{"formula": "A15 Mo3Si", "sg": "Pm-3n, #223", "case": "in the Mo3Ge lattice", "xc": "LDA", "density of states N(E) averaged over approximately E_F ± 0.2 eV [states/eV per atom]": 0.500}
{"formula": "AgCuAl2", "sg": "Fm-3m", "case": "on the lattice of RhCuAl2", "xc": "PBE", "density of states N(E) averaged over approximately E_F ± 0.2 eV [states/eV per atom]": 0.325, "mean Fermi velocity ⟨v_F⟩ [10⁵ m/s]": 8.101}
{"formula": "Cu2Sb", "sg": "P4/nmm", "xc": "PBEsol", "density of states N(E) averaged over approximately E_F ± 0.2 eV [states/eV per atom]": 0.292, "G_VRH [GPa]": 43.10, "Young's modulus E in the Hill approximation [GPa]": 114.3, "elastic tensor component C11 [GPa]": 162.6, "elastic tensor component C12 [GPa]": 67.11, "elastic tensor component C13 [GPa]": 86.52, "lab value": "Young's modulus 101 GPa (intermetallic grain in 70Bi-20Sb-10Cu solder, nanoindentation)"}
{"formula": "TaSi3C4", "sg": "P3m1", "xc": "PW91", "density of states N(E) averaged over approximately E_F ± 0.2 eV [states/eV per atom]": 0.297}
{"formula": "AgCuTi2", "sg": "P3m1", "case": "on the lattice of AgCuAl2", "xc": "WC", "density of states N(E) averaged over approximately E_F ± 0.2 eV [states/eV per atom]": 0.828, "mean Fermi velocity ⟨v_F⟩ [10⁵ m/s]": 2.044}
{"formula": "hexagonal close-packed Lu", "case": "+1% strain applied along the [0001] axis", "xc": "PBE+SOC", "density of states N(E) averaged over approximately E_F ± 0.2 eV [states/eV per atom]": 1.649, "mean Fermi velocity ⟨v_F⟩ [10⁵ m/s]": 3.073}
{"formula": "AuPd2AgSn2", "sg": "P-3m1, #164", "xc": "PBE", "density of states N(E) averaged over approximately E_F ± 0.2 eV [states/eV per atom]": 0.278}
{"formula": "MgSc2C2", "sg": "P-3m1, #164", "xc": "PBEsol", "density of states N(E) averaged over approximately E_F ± 0.2 eV [states/eV per atom]": 0.059}
{"formula": "HfZr2N3", "sg": "P-3m1, #164", "xc": "PBE", "density of states N(E) averaged over approximately E_F ± 0.2 eV [states/eV per atom]": 0.305}
{"formula": "NbRuRhCu", "sg": "P4mm, #99", "case": "in the NbRuRhAl lattice", "xc": "r²SCAN+D3(BJ)", "density of states N(E) averaged over approximately E_F ± 0.2 eV [states/eV per atom]": 0.552, "mean Fermi velocity ⟨v_F⟩ [10⁵ m/s]": 3.916}
{"formula": "B2 TiRu", "sg": "Pm-3m", "xc": "PBEsol", "density of states N(E) averaged over approximately E_F ± 0.2 eV [states/eV per atom]": 0.253, "mean Fermi velocity ⟨v_F⟩ [10⁵ m/s]": 7.357, "G_VRH [GPa]": 116.3, "Young's modulus E in the Hill approximation [GPa]": 299.2, "elastic tensor component C11 [GPa]": 449.8, "elastic tensor component C12 [GPa]": 126.2}
{"formula": "fluorite-type PtSn2", "sg": "Fm-3m", "xc": "PBE", "density of states N(E) averaged over approximately E_F ± 0.2 eV [states/eV per atom]": 0.343, "mean Fermi velocity ⟨v_F⟩ [10⁵ m/s]": 8.903}